DFT results

formula, case, functional, remark, binding energy Eb of the zirconium 3d5/2 level with respect to the vacuum level of the surface without adsorbates (calibrated to one measured line) [eV]
"bare, unpassivated (-111) surface of the monoclinic polymorph of ZrO2", "surface Zr atom (bonded to 6 O, and to F of the adsorbate; 0.8 Å below the adsorbate-free surface's top heavy atom) beside intact adsorbed HF, surface coverage 0.75 nm⁻²", HSE06 ΔSCF on r2SCAN+rVV10 geometries, "its lab check passed, but had no case like this; its calibration, in a metal, may not carry over; at best metastable, as a reacted form is lower; less sure for a transition metal in a compound", 186.86
α-cristobalite SiO2(101) with 4.9 F per nm², "Zr atom (bonded to 4 N, and to F of the surface) of intact adsorbed Zr(NMe2)4, coverage 0.61 per nm²", PBEsol ΔSCF on r2SCAN+rVV10 geometries, "its lab check passed, but had no case like this; its calibration, in a metal, may not carry over; at best metastable, as a reacted form is lower; less sure for a transition metal in a compound", 186.08